{"compound": "Fe1 Ga2 N2 Ni5", "space_group": "I4/mmm, tetragonal", "method": "PBE", "remark": "doubtful", "alloy formation enthalpy from the Pm-3m parent compounds Fe3GaN and Ni3GaN [meV per atom]": -16.88}
{"compound": "Fe2 Ga1 N1 Ni1", "space_group": "P4/mmm, tetragonal", "method": "PET-OMat-S (machine-learned potential)", "alloy formation enthalpy from the Pm-3m parent compounds Fe3GaN and Ni3GaN [meV per atom]": -14.47}